Relaxed structures from a DFT study of O on N's site at the perfect basal screw dislocation in AlN (P63mc)

They can include metastable forms and reference structures, such as a clean host or a free molecule. Learned potentials proposed many of the starting structures, and made any amorphous part.

The defect in the perfect supercell (Al288N287O, net moment 1 μB), relaxed in r2SCAN:
576
Lattice="16.144 -14.9349 0 16.144 14.9349 0 0 0 12.4276" pbc="T T T"
N 17.947 -13.064 0
Al 14.351 -12.461 0
N 14.352 -10.563 0
N 19.732 -10.561 0
Al 12.557 -9.973 0
Al 17.937 -9.965 0
N 12.559 -8.073 0
N 17.939 -8.07 0
N 23.318 -8.071 0
Al 8.972 -7.486 0
Al 14.351 -7.482 0
Al 19.732 -7.477 0
N 8.972 -5.585 0
N 14.352 -5.583 0
N 19.732 -5.58 0
N 25.112 -5.583 0
Al 7.18 -5.001 0
Al 12.559 -4.995 0
Al 17.938 -4.991 0
Al 23.319 -4.992 0
N 7.178 -3.098 0
N 12.558 -3.095 0
N 17.938 -3.092 0
N 23.319 -3.093 0
N 28.699 -3.095 0
Al 3.588 -2.593 0
Al 8.975 -2.509 0
Al 14.352 -2.504 0
Al 19.732 -2.502 0
Al 25.112 -2.504 0
O 3.588 -0.631 0
N 8.967 -0.608 0
N 14.351 -0.605 0
N 19.732 -0.603 0
N 25.113 -0.605 0
N 30.497 -0.608 0
Al 1.741 -0.004 0
Al 7.182 -0.012 0
Al 12.558 -0.016 0
Al 17.938 -0.014 0
Al 23.319 -0.015 0
Al 28.699 -0.017 0
N 7.175 1.883 0
N 12.556 1.883 0
N 17.938 1.886 0
N 23.32 1.885 0
N 28.703 1.883 0
Al 3.587 2.487 0
Al 8.972 2.475 0
Al 14.35 2.473 0
Al 19.732 2.474 0
Al 25.114 2.473 0
N 8.967 4.373 0
N 14.349 4.373 0
N 19.732 4.376 0
N 25.114 4.373 0
Al 7.176 4.966 0
Al 12.555 4.961 0
Al 17.937 4.963 0
Al 23.321 4.961 0
N 12.554 6.861 0
N 17.938 6.866 0
N 23.321 6.862 0
Al 14.347 7.449 0
Al 8.968 7.453 0
Al 19.732 7.451 0
N 14.348 9.35 0
N 19.731 9.361 0
Al 12.553 9.939 0
Al 17.929 9.928 0
N 17.938 11.845 0
Al 14.347 12.426 0
N 6.272 -0.611 1.547
N 4.48 1.871 1.546
N 15.251 -13.055 1.553
Al 17.039 -12.457 1.558
N 11.661 -10.563 1.553
N 17.043 -10.562 1.552
Al 15.247 -9.971 1.553
Al 20.629 -9.965 1.555
N 9.868 -8.074 1.554
N 15.249 -8.072 1.553
N 20.628 -8.07 1.553
Al 11.662 -7.484 1.554
Al 17.041 -7.479 1.554
Al 22.422 -7.48 1.554
N 6.281 -5.584 1.554
N 11.662 -5.584 1.554
N 17.042 -5.581 1.554
N 22.422 -5.581 1.554
Al 9.869 -4.997 1.554
Al 15.248 -4.992 1.554
Al 20.628 -4.99 1.554
Al 26.008 -4.994 1.554
N 4.485 -3.09 1.553
N 9.868 -3.096 1.554
N 15.248 -3.093 1.554
N 20.628 -3.092 1.554
N 26.009 -3.094 1.553
Al 6.287 -2.515 1.553
Al 11.662 -2.506 1.554
Al 17.041 -2.503 1.554
Al 22.422 -2.503 1.553
Al 27.802 -2.506 1.554
N 0.905 -0.611 1.551
N 11.66 -0.606 1.553
N 17.041 -0.603 1.554
N 22.422 -0.603 1.553
N 27.804 -0.606 1.553
Al 4.511 -0.004 1.599
Al 9.868 -0.017 1.554
Al 15.248 -0.015 1.554
Al 20.629 -0.014 1.553
Al 26.009 -0.016 1.553
Al 31.384 -0.018 1.557
N 9.865 1.882 1.553
N 15.247 1.885 1.554
N 20.629 1.886 1.553
N 26.011 1.884 1.553
Al 6.283 2.478 1.553
Al 11.66 2.473 1.554
Al 17.041 2.474 1.553
Al 22.423 2.474 1.554
Al 27.804 2.473 1.553
N 6.276 4.373 1.553
N 11.658 4.372 1.554
N 17.04 4.375 1.553
N 22.423 4.375 1.554
Al 9.865 4.963 1.554
Al 15.246 4.961 1.554
Al 20.629 4.963 1.553
Al 26.011 4.961 1.554
N 9.864 6.862 1.554
N 15.245 6.862 1.553
N 20.629 6.866 1.553
Al 17.038 7.447 1.555
Al 22.425 7.447 1.554
Al 11.658 7.451 1.554
N 11.658 9.351 1.554
N 17.039 9.351 1.554
Al 15.242 9.936 1.554
Al 20.633 9.927 1.56
N 15.246 11.839 1.553
Al 17.036 12.42 1.56
N 17.938 -13.051 3.107
Al 14.35 -12.462 3.108
N 14.353 -10.563 3.106
N 19.732 -10.562 3.105
Al 12.558 -9.973 3.107
Al 17.938 -9.968 3.108
N 12.559 -8.074 3.107
N 17.938 -8.071 3.107
N 23.317 -8.072 3.107
Al 8.971 -7.485 3.107
Al 14.352 -7.482 3.107
Al 19.731 -7.479 3.108
N 8.971 -5.585 3.107
N 14.352 -5.583 3.107
N 19.732 -5.581 3.107
N 25.111 -5.583 3.107
Al 7.179 -4.999 3.109
Al 12.559 -4.995 3.107
Al 17.938 -4.991 3.107
Al 23.318 -4.992 3.107
N 7.176 -3.096 3.107
N 12.558 -3.095 3.107
N 17.938 -3.092 3.107
N 23.319 -3.093 3.107
N 28.699 -3.096 3.107
Al 3.583 -2.516 3.113
Al 8.973 -2.509 3.107
Al 14.351 -2.504 3.107
Al 19.732 -2.503 3.107
Al 25.112 -2.504 3.107
N 3.585 -0.612 3.099
N 8.97 -0.608 3.106
N 14.35 -0.605 3.107
N 19.732 -0.603 3.107
N 25.113 -0.605 3.107
N 30.494 -0.609 3.108
Al 1.79 -0.012 3.112
Al 7.182 -0.019 3.111
Al 12.557 -0.016 3.107
Al 17.938 -0.014 3.107
Al 23.319 -0.015 3.107
Al 28.698 -0.017 3.108
N 7.173 1.879 3.105
N 12.556 1.883 3.107
N 17.938 1.886 3.107
N 23.32 1.885 3.107
N 28.702 1.882 3.107
Al 3.585 2.478 3.111
Al 8.97 2.472 3.107
Al 14.35 2.473 3.107
Al 19.732 2.474 3.107
Al 25.114 2.473 3.107
N 8.967 4.371 3.107
N 14.349 4.373 3.107
N 19.732 4.375 3.107
N 25.114 4.373 3.107
Al 7.175 4.964 3.108
Al 12.555 4.961 3.107
Al 17.937 4.961 3.107
Al 23.321 4.961 3.107
N 12.555 6.861 3.107
N 17.937 6.862 3.107
N 23.321 6.862 3.107
Al 14.348 7.449 3.107
Al 19.731 7.447 3.109
Al 8.968 7.452 3.107
N 14.348 9.35 3.107
N 19.731 9.35 3.108
Al 12.553 9.939 3.107
Al 17.935 9.933 3.11
N 17.936 11.836 3.108
Al 14.347 12.426 3.109
N 15.248 -13.053 4.66
Al 17.039 -12.46 4.663
N 11.661 -10.563 4.66
N 17.042 -10.562 4.66
Al 15.248 -9.971 4.66
Al 20.629 -9.97 4.661
N 9.868 -8.074 4.66
N 15.248 -8.072 4.66
N 20.628 -8.072 4.66
Al 11.662 -7.484 4.66
Al 17.041 -7.481 4.661
Al 22.422 -7.481 4.661
N 6.28 -5.586 4.661
N 11.662 -5.584 4.66
N 17.042 -5.582 4.66
N 22.422 -5.582 4.66
Al 9.869 -4.997 4.661
Al 15.248 -4.993 4.66
Al 20.628 -4.991 4.66
Al 26.008 -4.994 4.66
N 4.485 -3.097 4.66
N 9.867 -3.096 4.661
N 15.248 -3.093 4.66
N 20.628 -3.092 4.66
N 26.009 -3.095 4.66
Al 6.28 -2.51 4.661
Al 11.662 -2.506 4.661
Al 17.041 -2.503 4.66
Al 22.422 -2.503 4.66
Al 27.802 -2.506 4.661
N 0.897 -0.609 4.659
N 6.276 -0.608 4.659
N 11.66 -0.606 4.66
N 17.041 -0.604 4.66
N 22.422 -0.604 4.66
N 27.803 -0.606 4.661
Al 4.485 -0.019 4.667
Al 9.868 -0.017 4.661
Al 15.247 -0.016 4.66
Al 20.629 -0.015 4.66
Al 26.009 -0.016 4.66
Al 31.389 -0.017 4.661
N 4.483 1.879 4.658
N 9.864 1.882 4.66
N 15.247 1.884 4.66
N 20.629 1.885 4.66
N 26.011 1.884 4.66
Al 6.278 2.474 4.66
Al 11.659 2.473 4.66
Al 17.04 2.473 4.66
Al 22.423 2.473 4.66
Al 27.804 2.473 4.66
N 6.277 4.372 4.66
N 11.658 4.372 4.66
N 17.04 4.373 4.66
N 22.423 4.373 4.66
Al 9.865 4.962 4.66
Al 15.246 4.961 4.66
Al 20.629 4.961 4.661
Al 26.011 4.961 4.66
N 9.864 6.861 4.66
N 15.245 6.861 4.66
N 20.629 6.862 4.661
Al 17.039 7.448 4.661
Al 22.424 7.448 4.661
Al 11.657 7.45 4.66
N 17.039 9.348 4.661
N 11.657 9.35 4.66
Al 15.244 9.937 4.661
Al 20.63 9.935 4.662
N 15.246 11.838 4.661
Al 17.037 12.425 4.663
N 17.937 -13.053 6.214
Al 14.35 -12.462 6.214
N 14.352 -10.562 6.214
N 19.732 -10.564 6.214
Al 12.557 -9.973 6.214
Al 17.938 -9.97 6.214
N 12.558 -8.073 6.214
N 17.938 -8.072 6.214
N 23.318 -8.073 6.214
Al 8.971 -7.486 6.214
Al 14.351 -7.483 6.214
Al 19.732 -7.481 6.214
N 8.971 -5.585 6.214
N 14.352 -5.583 6.214
N 19.732 -5.582 6.214
N 25.111 -5.583 6.214
Al 7.178 -4.998 6.214
Al 12.558 -4.995 6.214
Al 17.938 -4.992 6.214
Al 23.318 -4.993 6.214
N 7.176 -3.097 6.214
N 12.558 -3.095 6.214
N 17.938 -3.092 6.214
N 23.318 -3.093 6.214
N 28.699 -3.096 6.214
Al 3.586 -2.512 6.214
Al 8.971 -2.508 6.214
Al 14.351 -2.505 6.214
Al 19.732 -2.503 6.214
Al 25.112 -2.505 6.214
N 3.585 -0.611 6.214
N 8.968 -0.607 6.214
N 14.351 -0.605 6.214
N 19.732 -0.603 6.214
N 25.113 -0.605 6.214
N 30.494 -0.608 6.214
Al 1.791 -0.017 6.214
Al 7.176 -0.017 6.214
Al 12.557 -0.016 6.214
Al 17.938 -0.015 6.214
Al 23.319 -0.015 6.214
Al 28.699 -0.017 6.214
N 7.173 1.882 6.214
N 12.555 1.883 6.214
N 17.938 1.885 6.214
N 23.32 1.885 6.214
N 28.701 1.883 6.214
Al 3.586 2.473 6.214
Al 8.968 2.473 6.214
Al 14.35 2.473 6.214
Al 19.732 2.473 6.214
Al 25.114 2.473 6.214
N 8.967 4.372 6.214
N 14.348 4.372 6.214
N 19.732 4.373 6.214
N 25.115 4.373 6.214
Al 7.175 4.963 6.214
Al 12.555 4.961 6.214
Al 17.937 4.96 6.214
Al 23.321 4.961 6.214
N 12.554 6.861 6.214
N 17.937 6.861 6.214
N 23.321 6.861 6.214
Al 14.348 7.449 6.214
Al 19.731 7.448 6.214
Al 8.968 7.452 6.214
N 14.348 9.349 6.214
N 19.731 9.35 6.214
Al 12.554 9.939 6.214
Al 17.936 9.935 6.214
N 17.937 11.837 6.214
Al 14.347 12.427 6.214
N 15.248 -13.053 7.767
Al 17.039 -12.46 7.765
N 11.661 -10.563 7.768
N 17.042 -10.562 7.768
Al 15.247 -9.971 7.767
Al 20.629 -9.97 7.767
N 9.868 -8.074 7.767
N 15.248 -8.072 7.767
N 20.628 -8.072 7.767
Al 11.662 -7.484 7.767
Al 17.041 -7.481 7.767
Al 22.422 -7.481 7.767
N 6.28 -5.586 7.767
N 11.662 -5.584 7.767
N 17.042 -5.582 7.767
N 22.422 -5.582 7.767
Al 9.869 -4.997 7.767
Al 15.248 -4.993 7.767
Al 20.628 -4.991 7.767
Al 26.008 -4.994 7.767
N 4.485 -3.097 7.768
N 9.867 -3.096 7.767
N 15.248 -3.093 7.767
N 20.628 -3.092 7.767
N 26.009 -3.095 7.767
Al 6.28 -2.51 7.766
Al 11.662 -2.506 7.767
Al 17.041 -2.503 7.767
Al 22.422 -2.503 7.767
Al 27.801 -2.506 7.767
N 0.897 -0.608 7.769
N 6.276 -0.608 7.769
N 11.66 -0.606 7.767
N 17.041 -0.604 7.767
N 22.422 -0.604 7.767
N 27.803 -0.606 7.767
Al 4.485 -0.019 7.761
Al 9.868 -0.018 7.767
Al 15.247 -0.016 7.767
Al 20.629 -0.015 7.767
Al 26.009 -0.016 7.767
Al 31.389 -0.017 7.766
N 4.483 1.879 7.769
N 9.864 1.882 7.767
N 15.247 1.884 7.767
N 20.629 1.885 7.767
N 26.011 1.884 7.767
Al 6.278 2.474 7.768
Al 11.659 2.472 7.767
Al 17.04 2.473 7.767
Al 22.423 2.473 7.767
Al 27.804 2.473 7.767
N 6.277 4.372 7.768
N 11.658 4.372 7.768
N 17.04 4.373 7.767
N 22.423 4.373 7.767
Al 9.865 4.962 7.767
Al 15.246 4.961 7.767
Al 20.629 4.961 7.767
Al 26.011 4.961 7.767
N 9.864 6.861 7.767
N 15.245 6.861 7.767
N 20.629 6.862 7.767
Al 17.039 7.448 7.766
Al 22.424 7.448 7.766
Al 11.657 7.45 7.767
N 17.039 9.348 7.767
N 11.657 9.35 7.767
Al 15.244 9.937 7.766
Al 20.63 9.935 7.766
N 15.246 11.838 7.767
Al 17.037 12.425 7.765
N 17.938 -13.051 9.32
Al 14.35 -12.462 9.32
N 14.353 -10.563 9.322
N 19.732 -10.562 9.323
Al 12.558 -9.973 9.321
Al 17.938 -9.968 9.32
N 12.559 -8.074 9.321
N 17.938 -8.071 9.321
N 23.317 -8.072 9.321
Al 8.971 -7.486 9.32
Al 14.352 -7.482 9.321
Al 19.731 -7.479 9.32
N 8.971 -5.585 9.321
N 14.352 -5.583 9.321
N 19.732 -5.581 9.321
N 25.111 -5.583 9.321
Al 7.179 -4.999 9.319
Al 12.559 -4.995 9.321
Al 17.938 -4.991 9.32
Al 23.318 -4.992 9.32
N 7.176 -3.096 9.321
N 12.558 -3.095 9.32
N 17.938 -3.092 9.321
N 23.319 -3.093 9.321
N 28.699 -3.096 9.321
Al 3.583 -2.516 9.314
Al 8.973 -2.509 9.32
Al 14.351 -2.504 9.321
Al 19.732 -2.503 9.321
Al 25.112 -2.504 9.321
N 3.585 -0.612 9.329
N 8.97 -0.608 9.322
N 14.35 -0.605 9.321
N 19.732 -0.603 9.321
N 25.113 -0.605 9.321
N 30.494 -0.609 9.32
Al 1.79 -0.012 9.316
Al 7.182 -0.019 9.316
Al 12.557 -0.016 9.321
Al 17.938 -0.014 9.321
Al 23.319 -0.015 9.321
Al 28.698 -0.017 9.32
N 7.173 1.879 9.323
N 12.556 1.883 9.321
N 17.938 1.886 9.321
N 23.32 1.885 9.321
N 28.702 1.882 9.321
Al 3.585 2.478 9.317
Al 8.97 2.472 9.321
Al 14.35 2.473 9.321
Al 19.732 2.474 9.321
Al 25.114 2.473 9.321
N 8.967 4.371 9.321
N 14.349 4.373 9.321
N 19.732 4.375 9.321
N 25.114 4.373 9.321
Al 7.175 4.964 9.32
Al 12.555 4.961 9.321
Al 17.937 4.961 9.32
Al 23.321 4.961 9.32
N 12.554 6.861 9.321
N 17.937 6.862 9.32
N 23.321 6.862 9.32
Al 14.348 7.449 9.32
Al 19.731 7.447 9.319
Al 8.968 7.452 9.321
N 14.348 9.35 9.32
N 19.731 9.35 9.32
Al 12.553 9.939 9.32
Al 17.935 9.933 9.318
N 17.936 11.836 9.319
Al 14.347 12.426 9.319
Al 4.511 -0.004 10.829
N 15.251 -13.055 10.874
Al 17.039 -12.457 10.87
N 11.661 -10.563 10.874
N 17.043 -10.562 10.876
Al 15.247 -9.97 10.874
Al 20.629 -9.965 10.873
N 9.868 -8.074 10.874
N 15.249 -8.072 10.874
N 20.628 -8.07 10.874
Al 11.662 -7.484 10.874
Al 17.041 -7.479 10.874
Al 22.422 -7.48 10.874
N 6.281 -5.584 10.874
N 11.662 -5.584 10.874
N 17.042 -5.581 10.874
N 22.422 -5.581 10.874
Al 9.869 -4.997 10.874
Al 15.248 -4.992 10.874
Al 20.628 -4.99 10.874
Al 26.008 -4.994 10.874
N 4.485 -3.09 10.875
N 9.868 -3.096 10.874
N 15.248 -3.093 10.874
N 20.628 -3.092 10.874
N 26.009 -3.094 10.874
Al 6.287 -2.515 10.874
Al 11.662 -2.506 10.874
Al 17.041 -2.503 10.874
Al 22.422 -2.503 10.874
Al 27.802 -2.506 10.874
N 0.905 -0.611 10.876
N 6.272 -0.612 10.88
N 11.66 -0.606 10.875
N 17.041 -0.603 10.874
N 22.422 -0.603 10.874
N 27.804 -0.606 10.874
Al 9.868 -0.017 10.874
Al 15.248 -0.015 10.874
Al 20.629 -0.014 10.874
Al 26.009 -0.016 10.874
Al 31.383 -0.018 10.871
N 4.48 1.871 10.882
N 9.865 1.882 10.874
N 15.247 1.885 10.874
N 20.629 1.886 10.874
N 26.011 1.884 10.874
Al 6.283 2.478 10.874
Al 11.66 2.473 10.874
Al 17.041 2.474 10.874
Al 22.423 2.474 10.874
Al 27.804 2.473 10.874
N 6.276 4.373 10.875
N 11.658 4.372 10.874
N 17.04 4.375 10.875
N 22.423 4.375 10.874
Al 9.865 4.963 10.874
Al 15.246 4.961 10.874
Al 20.629 4.963 10.874
Al 26.011 4.961 10.874
N 9.864 6.862 10.874
N 15.245 6.862 10.874
N 20.629 6.865 10.875
Al 17.038 7.447 10.873
Al 22.425 7.447 10.874
Al 11.658 7.451 10.874
N 11.658 9.351 10.874
N 17.039 9.351 10.873
Al 15.242 9.936 10.874
Al 20.633 9.927 10.868
N 15.246 11.839 10.874
Al 17.036 12.42 10.867
